PBEsol ΔSCF on r2SCAN+rVV10 geometries gives an N atom (in C4H12NSi; bonded to 2 C and Si, and to Hf of the surface) of the adsorbed product of the step SiH2(NEt2)2 → SiH2(NEt2)* + NEt2* on clean m-HfO2(-111) (adsorbed at an areal density of 0.76/nm²) (remark: not checked against measurements; the product may have lower forms) a ΔBE(N 1s) relative to N bonded to 2 C and Si in vapor-phase SiH2(NEt2)2 of 0.77 eV. PBEsol ΔSCF on r2SCAN+rVV10 geometries gives an N atom (bonded to 2 C and Hf) of intact adsorbed Hf(NEtMe)4 on bare TiN(100) surface (adsorbed at an areal density of 0.56/nm²) (remark: not checked against measurements; the hole is probably overscreened in this small cell; a charge-transfer final state, so the main line may lie higher) a core-level N 1s binding-energy shift (relative to N bonded to 2 C and Hf in gaseous Hf(NEtMe)4, after adding the adsorbate-free surface's work function) of -1.30 eV. PBEsol ΔSCF on r2SCAN+rVV10 geometries predicts that an N atom (in H3N2; bonded to H and N, and to Ga of the surface) of the adsorbed product of the step N2H4 → NHNH2* + H* (N2H4 dissociates at a bond to H) on bare GaN(10-10) (coverage 1.01 per nm²) (remark: not checked against measurements; the product may have lower forms) has a ΔEB(N 1s) relative to N coordinated by 2 H and one N in N2H4 gas of -2.17 eV. r2SCAN ΔSCF on r2SCAN+rVV10 geometries predicts that an N atom (bonded to 2 H and N, and to Zn of the surface; donating an H bond to O; one of 2 alike) of intact adsorbed N2H4 on hydroxylated (0001) slab of wurtzite ZnO (bridging OH: 5.6 nm⁻²) (adsorbed at an areal density of 0.92/nm²) (remark: not checked against measurements; the slab has an unscreened polarization field; a bond of the surface opens) has a ΔEB(N 1s) relative to N coordinated by 2 H and one N in N2H4 gas of -1.77 eV, an initial-state N 1s CLS vs. N with 2 H and one N as nearest neighbors in N2H4 vapor of 0.45 eV and a final-state contribution to the N 1s core-level shift relative to N bonded to 2 H and N in gas-phase N2H4 of -2.22 eV. RPBE ΔSCF on r2SCAN+rVV10 geometries gives an N atom (in H3N2; bonded to H and N, and to 2 Cu of the surface) of the adsorbed product of the step N2H4 → NHNH2* + H* (N2H4 dissociates at a bond to H) on pristine Cu(110) (adsorbed at an areal density of 0.93/nm²) (remark: not checked against measurements; the product may have lower forms) a vacuum-referenced N 1s binding-energy shift (work function of the adsorbate-free surface added) vs. gas-phase N2H4 (N bonded to 2 H and N) of -2.87 eV. r2SCAN ΔSCF on r2SCAN+rVV10 geometries gives an N atom (in C6H18MoN3; bonded to 2 C and Mo; accepting an H bond from O; one of 3 alike) of the adsorbed product of the step O-H* + Mo(NMe2)4 → O-Mo(NMe2)3* + HNMe2 on (101) surface of α-cristobalite SiO2 with a single-silanol density of 4.9 nm⁻² (adsorbed at an areal density of 0.61/nm²) (remark: not checked against measurements; the product may have lower forms) a N 1s XPS binding-energy shift relative to N bonded to 2 C and Mo in gaseous tetrakis(dimethylamino)molybdenum of 0.74 eV, an initial-state part of the N 1s shift (relative to N bonded to 2 C and Mo in gaseous Mo(NMe2)4) of 1.23 eV and a final-state (screening) part of the N 1s shift (relative to N bonded to 2 C and Mo in gaseous Mo(NMe2)4) of -0.49 eV. PBEsol ΔSCF on r2SCAN+rVV10 geometries predicts that an N atom (bonded to 2 C and Si) of intact adsorbed SiH(NMe2)3 on bare monoclinic ZrO2(-111) (coverage 0.75 per nm²) (remark: not checked against measurements) has an EB(N 1s) − EB(N 1s, N bonded to 2 C and Si in gas-phase SiH(NMe2)3) of -0.70 eV. r2SCAN ΔSCF on r2SCAN+rVV10 geometries predicts that an N atom (bonded to 2 C and Hf, and to Ti of the surface; one of 2 alike) of intact adsorbed Hf(NEtMe)4 on bare C54-TiSi2(001) (coverage 0.64 per nm²) (remark: not checked against measurements; the thin slab distorts; the surface is metastable, as it has a lower form) has a core-level N 1s binding-energy shift (relative to N bonded to 2 C and Hf in gaseous Hf(NEtMe)4, after adding the adsorbate-free surface's work function) of -0.68 eV, an initial-state part of the N 1s shift (relative to N bonded to 2 C and Hf in gaseous Hf(NEtMe)4, after adding the adsorbate-free surface's work function) of 1.31 eV and a final-state (screening) part of the N 1s shift (relative to N bonded to 2 C and Hf in gaseous Hf(NEtMe)4, after adding the adsorbate-free surface's work function) of -1.99 eV. HSE06 ΔSCF on r2SCAN+rVV10 geometries predicts that an N atom (in NH; bonded to H, and to O of the surface; accepting an H bond from O) of reacted atomic N (turned into NH (with H from the slab, on O)) on amorphous Al2O3 with 7.2 OH groups/nm² (adsorbed at an areal density of 0.90/nm²) (remark: not checked against measurements; one small patch, and a learned potential made the glass; the surface is metastable, as it has a lower form; other products may be lower; less sure, as electrons probably drifted into a level that the hole pulls down; about the mean of a spin-split line) has a shift in N 1s core ionisation energy relative to nitrogen attached to 3 H in NH3 gas of -0.08 eV. r2SCAN ΔSCF on HSE06 geometries predicts that an N atom (bonded to 2 Si at 1.73 to 1.75 Å and 1 Ga at 1.94 Å; 0.0 Å from the defect's centre; 1.2 Å into the amorphous Si3N4 from the interface at the Ga face (0001) of GaN) at an N dangling bond (backed by two Si and one Ga) (charge -1; 1.2 Å into the amorphous Si3N4 from the interface at the Ga face (0001) of GaN) in a stack of slab of GaN with Si3N4-covered polar faces (remark: atoms' shifts narrowly missed their lab check; one small model of the interface; includes this model's interface dipole) has a N 1s XPS chemical shift relative to the average binding energy inside defect-free GaN of -1.00 eV. HSE06 ΔSCF on r2SCAN+rVV10 geometries gives an N atom (in C11H24N3Zr; bonded to 2 C and Zr; one of 2 alike) of reacted ZrCp(NMe2)3 (turned into C11H24N3Zr (with H from the slab, on O)) on OH/H-terminated Si0.5Ge0.5(100) (OH on Si and H on Ge of each dimer, alternating sides along the row) (adsorbed at an areal density of 0.82/nm²) (remark: not checked against measurements; one random arrangement of the alloy; other products may be lower) a N 1s BE shift relative to the average over 3 N atoms with 2 C and one Zr neighbor in free ZrCp(NMe2)3 molecules of -1.07 eV. HSE06 ΔSCF on r2SCAN+rVV10 geometries gives an N atom (in C9H17HfN2; bonded to 2 C and Hf) of the adsorbed product of the step HfCp(NMe2)3 → Hf(C5H5)(NMe2)2* + NMe2* on bare Si(100), with buckled dimers (p(2×2)) (coverage 0.85 per nm²) (remark: not checked against measurements; the product may have lower forms) a core-level N 1s binding-energy shift relative to N bonded to 2 C and Hf in gaseous HfCp(NMe2)3, a mean over 3 such atoms of 0.64 eV. PBEsol ΔSCF on r2SCAN geometries predicts that the silicon-silicon pair (Si_B–Si_B) in h-BN (P63/mmc, no. 194) (at the measured lattice, charge 0, atom: N with 1 B at 1.43 Å and 2 Si at 1.64 to 1.75 Å, 1.6 Å from the defect) (remark: such values missed their lab check) has a N 1s binding energy shift with respect to the pristine bulk of -0.66 eV. r2SCAN ΔSCF predicts that an N atom (bonded to 2 Ti at 2.10 to 2.16 Å and 3 Zr at 2.16 to 2.26 Å; 2.4 Å from the defect's centre; 1.3 Å outside the electrode's outer plane that the polarization points towards) at a Ti vacancy (in the electrode's outer plane that the polarization points towards) in a stack of orthorhombic Hf0.5Zr0.5O2 thin film between (111)-oriented TiN electrodes (remark: atoms' shifts narrowly missed their lab check; one small model of the interface; atoms move off their sites; the stack's own moments are left out) has a N 1s BE shift vs. the same atom without the defect of -0.57 eV. r2SCAN ΔSCF on HSE06 geometries gives an N atom (bonded to 3 Ga at 1.84 to 1.87 Å; 2.0 Å from the defect's centre; 4.2 Å into the GaN from the interface at the Ga face (0001) of GaN) at a Ga vacancy (charge +2; spin moment 1 μB; 3.4 Å into the GaN from the interface at the Ga face (0001) of GaN) in a stack of Al2O3/GaN(0001) (remark: atoms' shifts narrowly missed their lab check; one small model of the interface; the glass has partly ordered; the mean of any spin-split line; includes a wider rearrangement of the stack; atoms move off their sites; not converged with the cell's size) a N 1s XPS chemical shift relative to the average binding energy inside defect-free GaN of -1.23 eV. PBEsol ΔSCF on r2SCAN+rVV10 geometries gives an N atom (bonded to C and Mo, and to Mo of the surface; one of 2 alike) of intact adsorbed Mo(NtBu)2(NMe2)2 on pristine Mo(110) (adsorbed at an areal density of 0.65/nm²) (remark: not checked against measurements; at best metastable, as a reacted form is lower) a core-level N 1s binding-energy shift (relative to N bonded to C and Mo in gaseous Mo(NtBu)2(NMe2)2, after adding the adsorbate-free surface's work function) of -0.49 eV.